First-principles data

| compound | symmetry | case | theory | remark | result |
|---|---|---|---|---|---|
| diamond-cubic Ge | Fd-3m | interstitial Mo atom | r2SCAN with HSE06 band edges | - | zero phonon line (electron capture at charge +1) 0.42 eV; relaxation energy (electron capture at charge +1) 0.08 eV; mean phonon energy (electron capture at charge +1) 21 meV; lower bound on the Huang Rhys factor (electron capture at charge +1) 3.8; classical barrier to nonradiative capture (electron capture at charge +1) 0.34 eV; emission peak if radiative (electron capture at charge +1) 0.33 eV |
| Sr2LaPt | P4/nmm | (1 0 1) slab, terminated by a half-occupied layer of Sr, with Pt beneath | DFT (r2SCAN) | - | surface energy 0.6 J/m² |
| Sc4BiS2 | Cmcm | - | DFT (r2SCAN) | - | states at Fermi level with spin-orbit coupling 0.39 per eV per atom |
| half-Heusler ScNiBi | F-43m | (100) surface, ending in Ni over ScBi, from the bulk band edges | DFT (r2SCAN) | - | electron affinity 3.4 eV |
| TaPd9In2 | P4/mmm | neutral Pd vacancy, Wyckoff position 2e at (0, 0.5, 0.5), Pd-rich limit | DFT (r2SCAN) | - | unrelaxed formation energy 1.37 eV; change of net moment 0.0 μB |
| C2H6CdO6 | P2_1/c | (1 0 0) slab, HO2-terminated, with C beneath, from the bulk band edges | hybrid DFT (HSE06) | - | electron affinity 1.7 eV |
| KBi2CuS4 | Cmc21 | Bi vacancy, site 4a at 0 0.35 0.21, in the growth that favours it most | r2SCAN with HSE06 band edges | further charges may be stable | formation energy with Fermi level in mid gap 1.45 eV |
| Pd2In3 | P-3m1 | neutral Pd vacancy, Pd-rich | DFT (r2SCAN) | - | unrelaxed formation energy 1.60 eV; change of net moment 0.0 μB |
| NaBr·2H2O | P2_1/c | native Br interstitial, defect formation energy minimized over growth conditions | r2SCAN+rVV10 with HSE06 band edges | - | formation energy with Fermi level in mid gap 1.60 eV |
| Nb6Zn7 | R-3m | (10-11) slab, terminated by a half-occupied layer of Zn, with 2 Zn beneath | DFT (r2SCAN) | - | outer atoms move out from slab middle (Zn) -0.22 Å |
| Cu2ZnSnTe3Se | Cm | (1 1 0) slab, Te-terminated, with Zn beneath and, on the other side, Cu-terminated, with Te beneath | r2SCAN+rVV10 | - | mean surface energy 0.67 J/m²; mean tensile surface stress averaged over directions 0.8 N/m |
| CuAu-type In0.5Ga0.5As | - | Be atom occupying a Ga lattice site next to a Zn atom occupying a Ga lattice site, compositionally ordered alloy | DFT (r2SCAN) | - | lowest energy found relative to the nearest pair (charge -2, 5.87 Å apart) -0.07 eV; lowest energy found relative to the nearest pair (charge -2, 5.92 Å apart) -0.08 eV |